amorphous InGaZnO4 of low density (5.24 g/cm³), O atom (bonded to 3 Ga; 3.57 Å from the defect) at interstitial H (charge -1; as H on metal; nearest metals In at 1.9 Å, In at 2.1 Å, Ga at 3.1 Å, Ga at 3.1 Å and Zn at 3.4 Å) by r2SCAN meta-GGA (remark: such values missed their lab check; a learned potential made the glass; usually not the lowest form at this charge) → quadrupole coupling C_Q of ¹⁷O 6.22 MHz, field-gradient asymmetry η 0.08
gaseous NbO2Cl, name: chlorodioxoniobium by B2GP-PLYP-D3(BJ)//ωB97X-D3(BJ) (remark: not checked against measurements) → adiabatic ionization energy 10.88 eV, vertical electron affinity 2.11 eV, adiabatic electron affinity 2.33 eV, anion vertical detachment energy 2.40 eV
the reaction Ru(chd)(CO)3* + O* → Ru(cyclo[CH2CHCHCHCHCH])(CO)3* + OH* on Ru(0001) precovered with 7.5 O per nm², 1.59 nm² cell, chd: 1,3-cyclohexadiene by rev-vdW-DF2 (remark: this method missed its lab check on clean surfaces' barriers; the clean surface's cell may differ in width) → energy of the transition state less that on the clean surface, both relative to the gas 1.68 eV
H2* → 2 H* on O-precovered Ir(111) (9.7 O/nm²), surface cell area 1.03 nm² by harmonic transition-state theory on optB88-vdW//rev-vdW-DF2 (remark: the same calculation in rev-vdW-DF2 missed its lab check on clean surfaces' barriers; the layer rearranges into a higher form than its reference, and a lower one may exist; the barrier may be too high, as the path starts above the reactants' lowest state; a stray imaginary mode, so a lower structure may lie near; the search may have missed a lower arrangement of the layer; DFT didn't follow the whole path) → log10 of the backward rate constant in s⁻¹ (300 °C, per site at unit coverages) 12.3